Calculated properties

wurtzite cadmium oxide (space group P6<sub>3</sub>mc, #186) by HSE06 with spin–orbit coupling → equilibrium electron-hole pair density of the undoped crystal at 600 K 8.4e+14 cm^-3, equilibrium electron-hole pair density of the undoped crystal at 900 K 6.1e+16 cm^-3
BiTe<sub>2</sub> (space group C2/m, #12) by HSE06 with spin–orbit coupling → equilibrium electron-hole pair density of the undoped crystal at 300 K 1.7e+17 cm^-3, equilibrium electron-hole pair density of the undoped crystal at 600 K 3.1e+18 cm^-3, equilibrium electron-hole pair density of the undoped crystal at 900 K 1.5e+19 cm^-3
Hg<sub>2</sub>SnSiAs<sub>4</sub> (space group I-4, #82) by r2SCAN with spin–orbit coupling (remark: The undoped crystal's own electrons and holes change the coefficient by 10 μV/K or more up to 10¹⁹ per cm³ at 300 K, up to 10²⁰ at 600 K and up to 10²⁰ at 900 K, and the second set's often at heavier doping and lower temperature too. Those values, of which some even have their sign reversed, hang on the gap, and on giving electrons and holes the same relaxation time. r2SCAN usually makes a gap too narrow) → equilibrium electron-hole pair density of the undoped crystal at 300 K 1.1e+18 cm^-3, equilibrium electron-hole pair density of the undoped crystal at 600 K 3.9e+18 cm^-3, equilibrium electron-hole pair density of the undoped crystal at 900 K 9.1e+18 cm^-3
NbNiTe5 (space group Cmcm) by r2SCAN with spin–orbit coupling (remark: The undoped crystal's own electrons and holes change the coefficient by 10 μV/K or more up to 10²¹ per cm³ at 300 K, up to 10²¹ at 600 K and up to 10²¹ at 900 K, and the second set's often at heavier doping and lower temperature too. Those values, of which some even have their sign reversed, hang on the overlap, and on giving electrons and holes the same relaxation time. r2SCAN can close a real gap. HSE06 gives these bands no gap) → equilibrium electron-hole pair density of the undoped crystal at 300 K 2.9e+21 cm^-3, equilibrium electron-hole pair density of the undoped crystal at 600 K 2.9e+21 cm^-3, equilibrium electron-hole pair density of the undoped crystal at 900 K 3e+21 cm^-3
CuInGeSe4 (space group I-4) by r2SCAN with spin–orbit coupling (remark: The undoped crystal's own electrons and holes change the coefficient by 10 μV/K or more up to 10¹⁸ per cm³ at 900 K, and the second set's often at heavier doping and lower temperature too. Those values hang on the gap, and on giving electrons and holes the same relaxation time. r2SCAN usually makes a gap too narrow. HSE06 gives these bands a gap of 1.64 eV) → equilibrium electron-hole pair density of the undoped crystal at 600 K 1.5e+15 cm^-3, equilibrium electron-hole pair density of the undoped crystal at 900 K 1.1e+17 cm^-3
CuAuS<sub>4</sub> (space group P2/c, #13) by HSE06 with spin–orbit coupling → equilibrium electron-hole pair density of the undoped crystal at 600 K 7.5e+16 cm^-3, equilibrium electron-hole pair density of the undoped crystal at 900 K 1.8e+18 cm^-3
Rb2HgSnTe4 (space group #121) by HSE06 with spin–orbit coupling → equilibrium electron-hole pair density of the undoped crystal at 600 K 2.2e+15 cm^-3, equilibrium electron-hole pair density of the undoped crystal at 900 K 1.2e+17 cm^-3
rock-salt CdS (space group Fm-3m) by r2SCAN with spin–orbit coupling (remark: The undoped crystal's own electrons and holes change the coefficient by 10 μV/K or more up to 10¹⁸ per cm³ at 600 K and up to 10¹⁹ at 900 K, and the second set's often at heavier doping and lower temperature too. Those values, of which some even have their sign reversed, hang on the gap, and on giving electrons and holes the same relaxation time. r2SCAN usually makes a gap too narrow. HSE06 gives these bands a gap of 1.23 eV) → equilibrium electron-hole pair density of the undoped crystal at 600 K 1.5e+17 cm^-3, equilibrium electron-hole pair density of the undoped crystal at 900 K 2.8e+18 cm^-3
CsLuCdTe3 (space group Cmcm) by HSE06 with spin–orbit coupling → equilibrium electron-hole pair density of the undoped crystal at 900 K 3.7e+14 cm^-3
CsPt<sub>2</sub>Se<sub>3</sub> (space group R-3m, #166) by HSE06 with spin–orbit coupling → equilibrium electron-hole pair density of the undoped crystal at 900 K 1.4e+16 cm^-3
copper(I) oxide (Cu<sub>2</sub>O) (space group Fd-3m, #227) by r2SCAN with spin–orbit coupling (remark: The undoped crystal's own electrons and holes change the coefficient by 10 μV/K or more up to 10¹⁸ per cm³ at 900 K, and the second set's often at heavier doping and lower temperature too. Those values hang on the gap, and on giving electrons and holes the same relaxation time. r2SCAN usually makes a gap too narrow. HSE06 gives these bands a gap of 2.55 eV) → equilibrium electron-hole pair density of the undoped crystal at 600 K 1.1e+15 cm^-3, equilibrium electron-hole pair density of the undoped crystal at 900 K 1.1e+17 cm^-3
MgZnSi<sub>2</sub>P<sub>4</sub> (space group I-4, #82) by r2SCAN with spin–orbit coupling → equilibrium electron-hole pair density of the undoped crystal at 900 K 3e+15 cm^-3